Calculated properties

At the rev-vdW-DF2//r²SCAN+rVV10 level, BCl3 adsorbed on GaN(0001) with 3/4 ML Cl (three Cl per four top Ga atoms) (molecular adsorption, coverage 0.95 nm⁻²) (remark: not checked against measurements; distant slab atoms move, so it may depend on the cell's size; the slab has an unscreened polarization field) shows an energy of adsorption, negative when adsorption is favorable of -0.28 eV.

At the RPBE//rev-vdW-DF2 level, CH3CH2OH on Cl-precovered Mo(110) (8.0 Cl/nm²) (A = 1.12 nm²) (remark: the same calculation in rev-vdW-DF2 missed its lab check on clean surfaces) shows an E_ad (negative = bound) of 0.40 eV and a shift in adsorption energy vs. the clean surface (positive if weaker) of 0.54 eV.

At the RPBE//rev-vdW-DF2 level, N2 on Ru(0001) precovered with C5HF6O2 (hfac) at 1.3 per nm² (1.59 nm² cell, hfac: hexafluoroacetylacetonate) (remark: the same calculation in rev-vdW-DF2 missed its lab check on clean surfaces) shows an E_ad (negative = bound) of -0.22 eV.